compound	space group	system	method	remark	isotropic component of the aluminum-27 hyperfine interaction [MHz]	²⁷Al anisotropic hyperfine constant b (A∥ = a + 2b) [MHz]
wurtzite aluminum nitride	-	C-on-N substitution complexed with a Ga-on-Al substitution, charge +1, spin 1, about C1 symmetry, nucleus: Al with 3 N at 1.85 Å and 1 C at 2.15 Å, 2.15 Å from the atom with the most spin	DFT-HSE06	the isotropic part lacks core polarization	-12.4	7.55
α-Al2O3	R-3c	Os on Al's site, charge +1, spin 1, about C1 symmetry, nucleus: Al with 6 O at 1.83 to 2.00 Å, 2.87 Å from the atom with the most spin	DFT-HSE06	not fully relaxed; the isotropic part lacks core polarization	9.13	0.94
Si2N2O	Cmc21	Al on Si's site next to P on Si's site, charge -1, spin 1/2, about C1 symmetry, nucleus: Al with 1 O at 1.78 Å and 3 N at 1.82 to 1.84 Å, part of the defect, 2.9 Å from the atom with the most spin	DD-PBE0 on HSE06 geometries	this charge is never the stable one; the isotropic part lacks core polarization	-10.4	0.31
orthorhombic HfO2 (hafnium oxide)	Pca21, no. 29	Al-on-Hf substitution complexed with an Al-on-Hf substitution, charge -1, spin 1/2, about C1 symmetry, nucleus: Al with 6 O at 1.86 to 2.03 Å, part of the defect, 1.86 Å from the atom with the most spin	r2SCAN on HSE06 geometries	this charge is never the stable one; the electron may be partly the host's own; the isotropic part lacks core polarization	-28.4	1.12
h-BN	P63/mmc	Al on B's site, at the measured lattice, charge -1, spin 1/2, about Cs symmetry, nucleus: Al with 3 N at 1.78 to 1.79 Å, part of the defect, 2.42 Å from the atom with the most spin	DFT-HSE06	this charge is never the stable one; the isotropic part lacks core polarization	375	28.6
bixbyite indium oxide	-	Al-on-In substitution complexed with a Mo-on-In substitution, charge +1, spin 1, on the In site with 6 O at a mean 2.18 Å and the In site with 6 O at a mean 2.19 Å, about C1 symmetry, nucleus: Al with 6 O at 1.94 to 2.15 Å, part of the defect, 3.3 Å from the atom with the most spin	PBEsol on HSE06 geometries	not a gapped ground state in this method; the isotropic part lacks core polarization	18.4	0.78